MgZnCu (Imma), +3.6% uniaxial strain along [100] | PBE+D3(BJ) (remark: doubtful) | energy relative to the unstrained cell 9.137 meV/atom